## CuNi₂TeO₆ [R3]
r2SCAN results
remark: doubtful: the cells may differ in a second way, such as a distortion that only some of them made, so their differences needn't come from the stated change
density of states within about 0.4 eV of the Fermi level: 0.279 states/eV per atom